Computed values

elementary step Si2H6* → SiH3SiH2* + H* on N(CH3)2-covered Mo(110) with 4.5 preadsorbed N(CH3)2 per nm², 1.12 nm² cell by harmonic transition-state theory on rev-vdW-DF2 (remark: this method missed its lab check on clean surfaces' barriers; the saddle is mainly another motion than the bond's breaking) => log10 of the reactive sticking coefficient at 300 °C, neglecting site blocking by the layer -9.6